DFT results

In<sub>2</sub>SbAsS<sub>6</sub>Se<sub>2</sub> (space group P1, triclinic) by DFT-r2SCAN -> volume 28.5 Å³/atom
Pb<sub>12</sub>S<sub>10</sub>TeSe (space group C2/m, monoclinic) by DFT-r2SCAN -> energy of mixing from Pb6S5Te and Pb6S5Se in the C2/m structure 0.578 meV/atom
GaCoSc<sub>2</sub>, (110)-oriented film, thickness of about 9 Å, with substitution of the outermost Ga by Ru by DFT-r2SCAN -> density of states within about 0.2 eV of the Fermi level 0.784 states/eV per atom, spin polarisation near the Fermi level -33.44 %
Al<sub>2</sub>GaAs<sub>3</sub> (space group Pmn2<sub>1</sub>, orthorhombic), (100) surface, 6.0 Å thick film by DFT-PBEsol -> surface energy 0.82 J/m2